Compound	Symmetry	System	Method	Result
YGeNO2	Imma	-	r²SCAN+rVV10	electron effective mass 0.70 electron masses
trigonal U2AsN2	P-3m1	-	SevenNet-0 (machine-learned potential)	shear modulus (Hill average) 51.91 GPa; Young's modulus (Hill average) 137.3 GPa; elastic constant C11 195.9 GPa; elastic constant C12 99.49 GPa; elastic constant C13 88.70 GPa; elastic constant C33 212.1 GPa
tetragonal intermetallic Ni3Pt4Cu	P4/mmm	-	r²SCAN+rVV10	volume 13 Å³ per atom
trigonal Pb6SSe4Te	P3m1	-1.2% biaxial strain parallel to (0001)	N12	theoretical band gap 0.3 eV